DFT results

amorphous HfO2 with 6.7 OH per nm², surface Hf atom (bonded to 6 O, and to O of the adsorbate; 3.2 Å below the adsorbate-free surface's top heavy atom) beside intact adsorbed iPrOH, coverage 0.84 per nm² by HSE06 ΔSCF on r2SCAN+rVV10 geometries (remark: its lab check passed, but had no case like this; one small patch, and a learned potential made the glass; its calibration, in a metal, may not carry over; less sure for a transition metal in a compound) => Hf 4f7/2 XPS binding energy referred to the vacuum level of the surface before adsorption and calibrated to a single measured peak 20.79 eV